Task: estimate the PBEsol result for Sn5SSe3Te (space group R3m) (-0.75% uniaxial strain along [0001]).
Answer: cell volume per atom 26.6 Å³/atom

Task: estimate the r2SCAN result for Cd3PBrI2 (space group Pm) (on the lattice of Cd3PClI2).
Answer: calculated lowest direct bandgap 1.723 eV

Task: estimate the AM05 result for Ti2Rh (space group I4/mmm).
Answer: cell volume per atom 14.8 Å³/atom

Task: estimate the MN12-L result for WSe3 (tungsten triselenide) (space group Pm-3m, #221).
Answer: calculated electronic band gap 0.00 eV

Task: estimate the rev-vdW-DF2 result for Zr2Au (space group I4/mcm, #140).
Answer: D(E) averaged from about 0.2 eV below to about 0.2 eV above EF 1.242 states/eV per atom

Q: What does LDA give for NiLi7 (space group Fm-3m, #225)?
A: The D(E) averaged from about 0.2 eV below to about 0.2 eV above EF is 0.422 states/eV per atom.

Task: estimate the r²SCAN+rVV10+SOC result for CrGa2Te4 (space group P-3m1, #164).
Answer: calculated electronic band gap 0.00 eV

Task: estimate the PET-MAD-S 1.6 (machine-learned potential) result for CuIn2 (space group R-3m, #166) (remark: without LO-TO splitting).
Answer: maximum zone-center phonon frequency (no LO-TO splitting) 175 cm⁻¹